compound; symmetry; case; functional; result
ε-TiH2; -; +1.12% shear deformation between [001] and [110]; PET-OMAD-S (machine-learned potential); "E_strain 0.099 meV atom⁻¹; shear stress τ 0.275 GPa"
Si2GeSn; P-4m2; (001) biaxial strain, ε = +1%; GFN1-xTB (tight binding); "E_strain 1.407 meV atom⁻¹; mean biaxial stress (tension positive) 0.892 GPa"
rock-salt CaTe; Fm-3m; (001) biaxial strain, ε = -1%; PET-OMat-S (machine-learned potential); "E_strain 2.001 meV atom⁻¹; mean biaxial stress (tension positive) -0.997 GPa"
zinc-blende GaAs; -; (001) biaxial strain, ε = -1%; r²SCAN+D3(BJ); "E_strain 1.809 meV atom⁻¹; mean biaxial stress (tension positive) -1.322 GPa"
BN; P-6m2; +1.5% biaxial strain in the (0001) plane; GFN1-xTB (tight binding); "E_strain 13.38 meV atom⁻¹; mean biaxial stress (tension positive) 14.91 GPa"
Nb3Sb; Pm-3n; -2.4% uniaxial strain along [001]; DFT-r2SCAN; "E_strain 9.613 meV atom⁻¹; uniaxial stress (tension positive) -7.038 GPa"
zinc-blende BP; F-43m; +2.25% shear strain between [110] and [001]; SevenNet-l3i5 (machine-learned potential); "E_strain 1.278 meV atom⁻¹; shear stress τ 1.562 GPa"
IrAl3; P63/mmc; (0001) biaxial strain, ε = -4.5%; SevenNet-l3i5 (machine-learned potential); "E_strain 68.24 meV atom⁻¹; mean biaxial stress (tension positive) -16.48 GPa"
antifluorite Mg2Si; -; (001) biaxial strain, ε = -1.5%; DFT-r2SCAN; "E_strain 4.415 meV atom⁻¹; mean biaxial stress (tension positive) -2.285 GPa"
Sr2NH; R-3m; +2.4% axial strain in the [11-20] direction; vdW-DF-cx; "E_strain 3.381 meV atom⁻¹; uniaxial stress (tension positive) 2.289 GPa"
cristobalite-like BPO4; -; (001) biaxial strain, ε = +0.5%; PET-OMat-S (machine-learned potential); "E_strain 0.154 meV atom⁻¹; mean biaxial stress (tension positive) 0.452 GPa"
Cs2TiCl6; Fm-3m; +1.6% biaxial strain in the (001) plane; DFT-r2SCAN; "E_strain 0.450 meV atom⁻¹; mean biaxial stress (tension positive) 0.282 GPa"